According to RPBE//r²SCAN+rVV10, the ligand transfer F* + GaCl3 → Cl* + GaFCl2, which hands Cl to a top Ga atom (originally bonded to 3 F and 2 O) on surface-fluorinated β-Ga2O3(010), 11.6 F nm⁻² (simulation cell with a 1.37 nm² cross-section parallel to the surface) (remark: r2SCAN+rVV10 missed its lab check on barriers; a higher saddle may lie on the way; a lower path may exist; the surface is metastable, as it has a lower form) has an intrinsic activation energy (relative to the adsorbed reactant) of 0.81 eV, an ETS − E_separated reactants of 0.34 eV and a reverse barrier from the adsorbed products of 0.47 eV.
At the DD-RSH-CAM level, chlorine substituting for nitrogen in Si2CN4 (space group Aea2) (at the 8b Wyckoff position with 1 C nearest neighbours, average distance 1.21 Å) shows a (2+/0) defect level above the top of the valence band of 1.31 eV and a (2+/0) defect level below the bottom of the conduction band of 6.16 eV.
According to ωB97M-V//ωB97X-D3(BJ), the gas-phase dissociative electron attachment e⁻ + Si(CH2Ph)Cl3 → Si(CH2Ph)Cl2 + Cl⁻ (remark: not checked against measurements) has a thermochemical reaction threshold ΔE(0 K) of 1.28 eV.
According to RPBE//r²SCAN+rVV10, the reaction Co(C5H5)(CO)* → Co(C5H5)* + CO* (further dissociation; following CoCp(CO)2 → Co(C5H5)(CO)* + CO*; the grafted Co is bonded to three Ir of the surface) on Ir(111) clean surface (cell cross-section 1.02 nm² parallel to the surface) (remark: not checked against measurements; a structure isn't fully relaxed; its electronic state is in doubt; other bonds change too; the saddle may be that of another motion) has an activation energy of the reverse reaction of 0.68 eV.